DFT results

NdRuGe [P4/nmm], (001) surface by r²SCAN -> work function 2.39 eV